We ran DFT (r2SCAN) on orthorhombic GdPt in Pnma, no. 62 and found that its 400–700 nm absorption cross section per volume of a sphere in water in the small-particle limit is 14 μm²/μm³ and its 700–1350 nm absorption cross section per volume of a sphere in water in the small-particle limit is 7.6 μm²/μm³.
We ran r2SCAN+rVV10 on orthorhombic ordered Ac2Se0.5S2.5 in Immm, no. 71 and found that its splitting of the top two valence bands is 0.03 eV.
We ran DFT (r2SCAN) on tetragonal TaCo2Al5 in I4/mmm, no. 139 (remark: metallic, and in good metals electrons carry most of the heat) and found that its electronic part of the thermal conductivity at 300 K derived from the electrical resistivity via the W–F law is 44 W m-1 K-1, its bulk/shear modulus ratio is 1.38, its vl is 6.90 km s⁻¹, its transverse sound velocity is 4.19 km s⁻¹, its mean sound speed is 4.63 km s⁻¹, its Debye temperature is 579 K and its glass limit of κ_lat is 1.5 W m-1 K-1.
We ran r2SCAN+rVV10 on orthorhombic Sr4BiAsN in Cmcm, no. 63 and found that its n(Bi 6s) per atom summed over filled states is 1.8, its Bi 6s-band center vs. EF (occupied states) is -9.53 eV, its n(Bi 6p) per atom summed over filled states is 4.8, its Bi 6p-band center vs. EF (occupied states) is -0.87 eV, its n(As 4s) per atom summed over filled states is 1.8 and its As 4s-band center vs. EF (occupied states) is -8.91 eV.
When alpha-Na2PtO3 in C2/c is calculated with hybrid DFT (HSE06), the calculated E_gap is 3.21 eV.
When orthorhombic ScPt5 in Cmmm, no. 65 is calculated with DFT (r2SCAN), the ħω_p is 4.70 eV, the Fermi velocity vF (rms) is 3.61 ×10⁵ m/s, the ρλ is 9.90 ×10⁻¹⁶ Ω m², the lowest plasma frequency ωp is 3.92 eV, the ωp,max is 5.05 eV and the product of resistivity and electron mean free path along the most favourable axis is 8.81 ×10⁻¹⁶ Ω m².
When hexagonal Hf2Ta3Ru in P6_3/mmc, no. 194 is calculated with DFT (r2SCAN), the interband imaginary permittivity ε″ at 3 eV is 14 and the interband imaginary permittivity ε″ at 5 eV is 9.6.
When tetragonal TiPd2Bi in P4/mmm, no. 123 is calculated with DFT (r2SCAN), the CIE 1976 lightness is 81, the colour parameter a* is 0.00, the b* is 7 and the CIELAB chroma is 7.